crystal	space group	system	functional	remark	result
rhombohedral PbBi3K2	R-3m	-	LDA	doubtful: it includes the strain energy of another functional's geometry	E_f -0.3 eV/atom
CoPtRhCuAl8	Cmmm	-	SCAN	-	density of states within about 0.4 eV of the Fermi energy 0.395 states/eV per atom
orthorhombic VTa2C3	Immm	(0 0 1) facet, 4.7 Å film	r2SCAN	-	density of states within about 0.2 eV of the Fermi energy 0.690 states/eV per atom
tetragonal AuNa2	I4/mcm	(1 0 0) facet, 11.1 Å film	PBE	-	mean nearest-neighbour distance 2.947 Å; geometric slab thickness excluding atomic radii 10.11 Å; shortest interatomic distance d_min 2.842 Å
A7 elemental antimony	-	(10-11) facet, 10.8 Å film	PBE	-	specific surface energy 0.3 J m-2
tetragonal TiCdCu2S4	I-42m	(1 0 0) facet, 13.6 Å film	HSE06+D3(BJ)	-	theoretical E_g 1.3 eV
rhombohedral ordered Ta0.5Nb0.5C	R-3m	-	PBE	-	density of states within about 0.4 eV of the Fermi energy 0.326 states/eV per atom
cubic strontium difluoride	-	(3 1 1) facet, 8.8 Å film	PBE	-	electron affinity (EA) 1.5 eV